Simulation summary

* amorphous SiO₂ surface with an OH density of 4.1 nm⁻², reaction O-[C3H9Si]* + TiI4 → O-TiI3* + [C3H9Si]I at a full inhibitor layer of (dimethylamino)trimethylsilane (bound by SiMe3(NMe2) + H* → SiC3H9* + C2H7N; 2.8 per nm²), 1.45 nm² slab cell, gas phase at 10 Pa: transition-state theory on HSE06-D3(BJ)//r2SCAN+rVV10 (remark: not checked against measurements; one patch of a glass that a learned potential made; the slab has a lower form; with estimated vibrations) log10 of the rate constant from the adsorbed state in s⁻¹ at 400 °C -5.2
* chlorinated monoclinic HfO2(-111), with 2.3 terminal Cl and 6.9 bridging Cl per nm², reaction Cl* + Hf(MeCp)2Me(OMe) → Me* + Hf(MeCp)2Cl(OMe) (Hf(MeCp)2Me(OMe) = methoxo(methyl)bis(methylcyclopentadienyl)hafnium), 1.31 nm² cell, gas at 10 Pa: transition-state theory on optB88-vdW//r2SCAN+rVV10 (remark: not checked against measurements; includes the strain of a crowded layer) kB T² d ln k_des/dT for the gaseous product at 250 °C 0.72 eV, common logarithm of k_des in s⁻¹ for the volatile product at 250 °C 11.0
* Cu (111), bare, reaction CoCp(CO)2 → Co(CO)2* + C5H5* (CoCp(CO)2 = dicarbonyl(cyclopentadienyl)cobalt), 0.88 nm² slab cell, gas phase at 10 Pa: transition-state theory on optB88-vdW//r2SCAN+rVV10 (remark: r2SCAN+rVV10 missed its lab check on sticking probabilities; a lower path may exist; a structure isn't fully relaxed; its electronic state is in doubt; the path was followed in a higher electronic state; the saddle may be that of another motion; with estimated vibrations) log10 of the rate constant from the adsorbed state in s⁻¹ at 250 °C 7.8
* clean (100) surface of TiN, full inhibitor layer of p-toluidine (bound by toluidine → C7H8N* + ½ H2), grafting density 5.6 molecules/nm², 1.78 nm² simulation cell: r2SCAN+rVV10 diameter of the largest gap after removing the most weakly bound molecule 1.4 Å, surface coverage θ from the molecules' van der Waals radii 1, largest opening diameter 0.0 Å, mean top-atom height of the adsorbed molecules above the surface 7.7 Å
* Ru (0001), bare, reaction Ru(tmm)(CO)3 → C7H5O3Ru* + H* (by C-H scission; Ru(tmm)(CO)3 = tricarbonyl(trimethylenemethane)ruthenium) at a full inhibitor layer of acetone (bound by acetone → C3H5O* + ½ H2; 4.4 per nm²), less one molecule per cell,, lateral cell area: 1.57 nm²: r2SCAN+rVV10 (remark: an unconfirmed saddle; the inhibitors move aside, over an unknown barrier) q_Bader of the reacting Ru atom at the transition state 0.11 e, q_Bader of the reacting C atom at the transition state -0.35 e, q_Bader of the reacting H atom at the transition state -0.05 e
* W (110), bare, tetrakis(dimethylamido)zirconium adsorbed on a full inhibitor layer of butanethiol (bound by BuSH → C4H9S* + ½ H2; 6.1 per nm²), lateral cell area: 1.48 nm²: rev-vdW-DF2//r2SCAN+rVV10 (remark: not checked against measurements) adsorption energy of the intact molecule, negative when bound -0.43 eV